* aluminum (Fm-3m, cubic), Ru_Al at the (111) intrinsic stacking fault: r2SCAN (VASP) (remark: this method missed its lab check; the reference site may not be converged; no larger than its uncertainty) change in fault energy per 1% of sites, estimated for a dilute random solid solution 6.0 mJ/m²